DFT results

According to r²SCAN, the potassium cadmium platinum oxide K3Cd2PtO6 [C2/m, monoclinic] has a volume of 14.4 A^3/atom.
According to r²SCAN+rVV10, Cs3Nb2OCl10 [I4/mmm] has a Cs 5p PDOS per atom integrated over occupied states of 6.0, an occupied Cs 5p band center relative to the valence band maximum of -8.11 eV, a Nb 4d PDOS per atom integrated over occupied states of 3.0, an occupied Nb 4d band center relative to the valence band maximum of -4.90 eV, an O 2p PDOS per atom integrated over occupied states of 4.6 and an occupied O 2p band center relative to the valence band maximum of -5.59 eV.
At the r²SCAN+U level, FeHf(SO4)3 [Cc] shows an absolute value of the spin moment μS at the Fe site (SOC included) of 3.50 μB.
At the r²SCAN shifted to the HSE06 gap with spin–orbit coupling level, Bi2TeS2 [R3m, rhombohedral] shows a calculated absorption threshold measured from the band-gap energy of 0.07 eV, an E_onset (direct absorption, α = 10/μm) of 1.30 eV, an absorption coefficient at 589 nm from direct transitions of 45 per μm and an ideal PCE at 0.5 μm absorber thickness (direct transitions only) of 9.7 %.
At the r²SCAN level, the rubidium sodium tantalum oxide RbNaTa2O6 [P4/mmm, tetragonal] shows a convex hull distance ΔE_hull of 24 meV atom⁻¹, a cohesive energy Ec of 6.33 eV per atom, a density of 7.42 g/cm^3 and a formation energy with SOC of -2.849 eV per atom.
At the r²SCAN shifted to the HSE06 gap level, Na6Cl5F [C2/m] shows a zero-frequency electronic refractive index of 1.56, a high-frequency dielectric constant of 2.43, a n(589 nm) of 1.57, a long-wavelength birefringence of 0.000, a birefringence at 589 nm of 0.000 and an Abbe number of 51.
At the r²SCAN+rVV10 level, Ca3LaTe4 [Cmmm] shows an unscreened plasma energy of the conduction electrons of 2.94 eV, an unscreened plasma energy (minimum over polarisation directions) of 2.76 eV, a lowest bulk plasmon energy of 1.10 eV, an interband absorption edge of 1.22 eV, an optical transparency window width ΔE above the plasmon of 0.12 eV and an absorptance averaged over the solar spectrum in the opaque limit of 75 %.
At the r²SCAN level, MgTaN2 [I41/amd] shows a reflectivity at 450 nm of 20 %, a reflectivity at 550 nm of 47 %, a reflectivity at 633 nm of 67 % and a reflectivity at 650 nm of 68 %.
According to r²SCAN, the Mn-Fe-Al compound MnFeAl2 [I4/mmm, tetragonal] has a Mn 3d PDOS per atom integrated over occupied states of 5.8, a normalized first moment of the occupied Mn 3d projected density of states about EF of -2.46 eV, a Fe 3d PDOS per atom integrated over occupied states of 6.8, a normalized first moment of the occupied Fe 3d projected density of states about EF of -2.48 eV, an Al 3p PDOS per atom integrated over occupied states of 2.5 and a normalized first moment of the occupied Al 3p projected density of states about EF of -3.86 eV.
According to r²SCAN, BiB2O4(OH) [P31] has a compression modulus of 100 GPa.
According to r²SCAN+rVV10, the niobium platinum sulfide Nb2PtS6 [C2/m, monoclinic] has an unscreened plasma energy of the conduction electrons of 2.21 eV, an unscreened plasma energy (minimum over polarisation directions) of 0.21 eV, a lowest bulk plasmon energy of 21.95 eV, an absorptance averaged over the solar spectrum in the opaque limit of 66 %, a luminous transmittance T_lum for a 10 nm thin film of 45 % and a width of the hyperbolic frequency range of 0.63 eV.
At the r²SCAN level, the Y-Pd-Ga compound Y4Pd3Ga [Pmm2, orthorhombic] shows a mean Bader atomic volume of yttrium of 16.7 Å³, a mean Bader atomic volume of palladium of 28.9 Å³ and a mean Bader atomic volume of gallium of 28.0 Å³.
At the r²SCAN level, Sc3NbPt12 [P4/mmm] shows a volume of 15.7 A^3/atom.
According to r²SCAN, the yttrium palladium germanide Y2Pd5Ge2 [P4/mmm, tetragonal] has a minimum Ge–Ge interatomic distance of 2.42 Å, a minimum Pd–Ge interatomic distance of 2.46 Å, a minimum Pd–Pd interatomic distance of 2.92 Å, a minimum Y–Pd interatomic distance of 2.92 Å and a minimum Y–Ge interatomic distance of 3.20 Å.
At the r²SCAN level, the silver manganese tin sulfide AgMn3Sn2S8 [R3m, rhombohedral] shows a Sn 5p PDOS per atom integrated over occupied states of 1.9, a S 3p PDOS per atom integrated over occupied states of 4.8 and a normalized first moment of the occupied S 3p projected density of states about EF of -3.54 eV.
According to r²SCAN, the ytterbium cobalt silicide YbCo2Si2 [I4/mmm, tetragonal] has a width of the hyperbolic frequency range of 0.00 eV and a ⟨ε2^inter⟩ (800–2500 nm) of 35.